DFT results

alpha-lead dioxide, substitutional selenium on the lead site (Se_Pb), 1 in 8 by r²SCAN => ΔE_sub 1.91 eV
ZrVN2 (P4/mmm, No. 123) by SCAN => atomic volume 11.0 Å³/atom
tantalum dihydride (TaH2), slab model of the (111) surface, about 10 Å thick, with O for the outermost H by GGA-PBEsol => density of states within about 0.2 eV of the Fermi energy 0.424 states/eV per atom
CeNi2Al3 (P6/mmm, No. 191), substitutional strontium on the cerium site (Sr_Ce), 1 in 6 by GGA-PBEsol => density of states within about 0.4 eV of the Fermi energy 1.361 states/eV per atom
K2BeGeCl6 (R3, No. 146) by PBEsol+D3 => computed E_g 4.05 eV
Au4Zn (R-3m, No. 166), (10-11) slab, 10.0 Å film by vdW-DF2 => density of states within about 0.2 eV of the Fermi energy 0.299 states/eV per atom
CoI3 (C2/m), sheet, 1 layer by r2SCAN+rVV10 => computed E_g 1.15 eV
PrRu2Ge2 (I4/mmm, No. 139), neutral praseodymium vacancy (V_Pr), 25-atom cell by r²SCAN => density of states within about 0.4 eV of the Fermi energy 0.959 states/eV per atom, spin polarization around the Fermi energy 48.57 %, M_tot per cell 9.312 μB, maximum site-projected spin moment 2.057 μB
Nb2Co3Sn, (10-10) film, about 9 Å thick (on the ordered crystal's own axes), with Ni for the outermost Co by HSE => density of states within about 0.2 eV of the Fermi energy 0.592 states/eV per atom
KNa2LaCl6 (R3, No. 146), neutral lanthanum-on-sodium antisite defect (La_Na) (site 2 of 2), 30-atom cell, from the pure elements by DFT-LDA (remark: doubtful: it includes the strain energy of another functional's geometry) => E_f 1.48 eV
Au8Ga3Sn2 (C2/m), Zn substituting for Ga (8-fold site), 1 in 6 by GGA-PBEsol => density of states within about 0.4 eV of the Fermi energy 0.319 states/eV per atom
CaRhCoP2 (I-4m2, No. 119), (100) slab, 3.9 Å film by optPBE-vdW => vacuum work function 4.10 eV
Ba4Mg4SiGe3 (Pm, No. 6) by r²SCAN => density ρ 4.375 g/cc, average nearest-neighbour interatomic distance 3.027 Å, a 8.223 Å, lattice constant b 4.785 Å, unit-cell edge length c 8.610 Å, cell angle beta (conventional cell) 90.26 deg
Mn6CN2 (P-31m, No. 162) by MACE-MPA-0 (machine-learned potential) => lowest zone-center optical phonon frequency (negative if imaginary) 96.18 cm-1
RbK2OsO4 (I-4m2, No. 119), (100) slab, 6.3 Å film by HSE => magnetic moment 0.12 μ_B/atom
Mg3Cd3Se2Te4 (P3m1, No. 156), substitutional indium on the cadmium site (In_Cd) (site 1 of 3), 1 in 9 by r²SCAN (remark: doubtful: the moment doesn't fit the electron count, so bands are partly filled on this k-mesh) => computed widest band gap in the vicinity of the Fermi level 0.997 eV, computed occupied-unoccupied gap 0.000 eV
CaCu2Al (R-3m, No. 166), (10-10) slab, 12.1 Å film by r²SCAN => density of states within about 0.2 eV of the Fermi energy 0.456 states/eV per atom
Fe2Co4CGe2, slab model of the (101) surface, about 12 Å thick ({111} on the underlying cubic axes), with Rh for the outermost Co by r²SCAN => density of states within about 0.2 eV of the Fermi energy 0.549 states/eV per atom, spin polarization around the Fermi energy -35.10 %, maximum site-projected spin moment 2.719 μB
LaAsS (Pnma, No. 62), neutral lanthanum vacancy (V_La), 48-atom cell, from the pure elements by r²SCAN => E_f 8.04 eV
Au7AgGa2Sb2 (I4/mmm, No. 139), neutral gold vacancy (V_Au) (10-fold site), 24-atom cell by SCAN => density of states within about 0.4 eV of the Fermi energy 0.362 states/eV per atom
Sc2GaAlN4 (C2/m, No. 12), (010) slab, 7.7 Å film by DFT-LDA => ionization potential 4.22 eV
V5MnRu4 (P4/mmm, No. 123), (101) slab, 11.5 Å film by GGA-PBEsol => surface energy σ 3.10 J m⁻²
BaPtZn (P6_3/mmc, No. 194), substitutional rubidium on the barium site (Rb_Ba), 1 in 8 by HSE (remark: doubtful) => density of states within about 0.4 eV of the Fermi energy 0.280 states/eV per atom
CuCd2GaTe3S (Cm, No. 8) by GGA-PBEsol => energy relative to the composition-weighted average of CuCd2GaTe4 and CuCd2GaS4 in their I-42m forms 19.98 meV atom⁻¹